DFT results

- MgTaCo2 (space group P4/mmm, no. 123), +1.6% (001) biaxial strain: r²SCAN (remark: doubtful) distance from magnesium to the furthest atom in its first coordination sphere 3.088 Å